Simulation summary

Sr2Rh3AgSb4 (P-4m2) by r2SCAN meta-GGA -> formation energy -0.69 eV/atom
Al5P4Sb (Imm2) by DFT (PBEsol) -> formation energy -0.45 eV/atom
Cs4PdPtNi2H12 (C2/m) by DFT (PBEsol) -> formation energy -0.27 eV/atom
In4AlSb5 (I-4m2) by DFT-LDA (remark: doubtful: it includes the strain energy of another functional's geometry) -> formation energy -0.11 eV/atom